Calculated properties

formula	case	functional	remark	quadrupole coupling C_Q of ¹¹⁵In [MHz]
InGaZnO₄ in the amorphous state	In atom (bonded to 5 O; 3.82 Å from the defect) at interstitial H (charge +1; as a hydroxyl; nearest metals Zn at 2.3 Å, Zn at 2.3 Å, Zn at 2.5 Å, In at 2.6 Å and Ga at 2.9 Å)	HSE06 on r2SCAN geometries	such values missed their lab check, which had only other elements; a learned potential made the glass	-198